Calculated properties

PBEsol + Landauer transport run on fcc Rh asymmetric Σ75 grain boundary (3 4̄ 0)/(2 1̄1 10) (52.2°) with interstitial C, MLIP stability rank 100/141 (rank 1 most stable), solute coverage 0.92 atoms/nm² (remark: the same calculation in r2SCAN missed its lab check on pure metals' clean boundaries; it moved off that site as it relaxed) finished: segregation-induced change in GB specific resistance = 0.010 fΩ m², areal resistance = 0.433 fΩ m², mean reflection coefficient for electrons arriving from the (3 4̄ 0) grain = 50.3 %, mean reflection coefficient for electrons arriving from the (2 1̄1 10) grain = 49.8 %, area-normalized Landauer conductance = 1.156 ×10¹⁵ S/m²
r²SCAN + Landauer transport run on Σ3 (112) symmetric tilt grain boundary about the [11̄0] axis in CsCl-type NiAl, with an interstitial O, number of solute atoms per unit GB area = 4.98 nm⁻² (remark: this method missed its lab check on pure metals' clean boundaries) finished: segregation-induced change in GB specific resistance = 0.61 fΩ m², areal resistance = 0.900 fΩ m², electron reflection coefficient R (mean) = 48.5 %, area-normalized Landauer conductance = 0.5387 ×10¹⁵ S/m²
PBEsol + Landauer transport run on O at the Σ3 (111)[1-10] symmetric tilt grain boundary (coherent twin) in fcc Cu, interstitial, 3.01 solute atoms per nm² (remark: the same calculation in r2SCAN missed its lab check on pure metals' clean boundaries) finished: segregation-induced change in GB specific resistance = 0.394 fΩ m², areal resistance = 0.423 fΩ m², electron reflection coefficient R (mean) = 32.0 %, area-normalized Landauer conductance = 0.7575 ×10¹⁵ S/m²
PBEsol + Landauer transport run on interstitial O solute at the 48.9° asymmetric Σ51 GB, (1 4̄ 0)/(1̄0 2̄ 7), in bcc Mo, MLIP stability rank 102/121 (rank 1 most stable), solute coverage 0.81 atoms/nm² (remark: the same calculation in r2SCAN missed its lab check on pure metals' clean boundaries) finished: segregation-induced change in GB specific resistance = 0.048 fΩ m², areal resistance = 1.03 fΩ m², mean reflection coefficient for electrons arriving from the (1 4̄ 0) grain = 57.4 %, mean reflection coefficient for electrons arriving from the (1̄0 2̄ 7) grain = 55.2 %, area-normalized Landauer conductance = 0.5472 ×10¹⁵ S/m²
PBEsol + Landauer transport run on interstitially dissolved oxygen at the asymmetric 22° boundary between (10 9̄ 1̄ 7) and (5 1̄1 6 7) facing planes in hcp ruthenium, MLIP stability rank 70/136 (rank 1 most stable), solute coverage 0.84 atoms/nm² (remark: the same calculation in r2SCAN missed its lab check on pure metals' clean boundaries) finished: segregation-induced change in GB specific resistance = 0.066 fΩ m², areal resistance = 0.733 fΩ m², mean reflection coefficient for electrons arriving from the (10 9̄ 1̄ 7) grain = 53.1 %, mean reflection coefficient for electrons arriving from the (5 1̄1 6 7) grain = 54.2 %, area-normalized Landauer conductance = 0.7321 ×10¹⁵ S/m²
r²SCAN + Landauer transport run on Si_Al substitution at the Σ5 (310)[001] STGB in Cu3Au-type Al₃Sc, number of solute atoms per unit GB area = 0.95 nm⁻² (remark: this method missed its lab check on pure metals' clean boundaries; may not be converged) finished: segregation-induced change in GB specific resistance = 0 fΩ m², areal resistance = 1.79 fΩ m², electron reflection coefficient R (mean) = 50.9 %, area-normalized Landauer conductance = 0.2844 ×10¹⁵ S/m²
PBEsol + Landauer transport run on interstitial F at the (211) twin boundary in θ-CuAl2, 2.71 solute atoms per nm² (remark: the same calculation in r2SCAN missed its lab check on pure metals' clean boundaries; may include another fault beside the boundary; may not be converged) finished: segregation-induced change in GB specific resistance = 0.082 fΩ m², areal resistance = 0.949 fΩ m², electron reflection coefficient R (mean) = 48.4 %, area-normalized Landauer conductance = 0.5098 ×10¹⁵ S/m²
r²SCAN + Landauer transport run on S on the Al site at the Σ3 (111)[11̄0] symmetric tilt grain boundary of CsCl-type RuAl, number of solute atoms per unit GB area = 1.62 nm⁻² (remark: this method missed its lab check on pure metals' clean boundaries; may not be converged) finished: segregation-induced change in GB specific resistance = -0.1 fΩ m², areal resistance = 1.41 fΩ m², electron reflection coefficient R (mean) = 66.2 %, area-normalized Landauer conductance = 0.4698 ×10¹⁵ S/m²
PBEsol + Landauer transport run on N at the Σ11 (113)[1-10] symmetric tilt grain boundary in fcc Ir, interstitial, 8.16 solute atoms per nm² (remark: the same calculation in r2SCAN missed its lab check on pure metals' clean boundaries; may not be converged) finished: segregation-induced change in GB specific resistance = 0.23 fΩ m², areal resistance = 0.509 fΩ m², electron reflection coefficient R (mean) = 51.1 %, area-normalized Landauer conductance = 1.004 ×10¹⁵ S/m²
PBEsol + Landauer transport run on P substituting for Ti at the (131) twin boundary in C54 TiSi2, 2.74 solute atoms per nm², with a the shortest axis and c the longest (remark: the same calculation in r2SCAN missed its lab check on pure metals' clean boundaries; may not be converged) finished: segregation-induced change in GB specific resistance = -0.16 fΩ m², areal resistance = 1.76 fΩ m², electron reflection coefficient R (mean) = 52.3 %, area-normalized Landauer conductance = 0.2968 ×10¹⁵ S/m²
PBEsol + Landauer transport run on symmetric [11̄0] tilt grain boundary on the (112) plane of C11b MoSi₂ containing S in place of Mo, number of solute atoms per unit GB area = 4.89 nm⁻² (remark: the same calculation in r2SCAN missed its lab check on pure metals' clean boundaries; the functionals differ widely on the added resistance; may not be converged; sensitive to the cell, as the crystal has few channels) finished: segregation-induced change in GB specific resistance = 8.5 fΩ m², areal resistance = 22.2 fΩ m², electron reflection coefficient R (mean) = 76.3 %, area-normalized Landauer conductance = 0.03429 ×10¹⁵ S/m²
LAK + Landauer transport run on (110)-twinned MnP-type NiSi with Si replaced by Mg at the twin boundary, number of solute atoms per unit GB area = 1.47 nm⁻² (remark: the same calculation in r2SCAN missed its lab check on pure metals' clean boundaries; may not be converged) finished: segregation-induced change in GB specific resistance = 0.12 fΩ m², areal resistance = 1.31 fΩ m², electron reflection coefficient R (mean) = 44.0 %, area-normalized Landauer conductance = 0.3359 ×10¹⁵ S/m²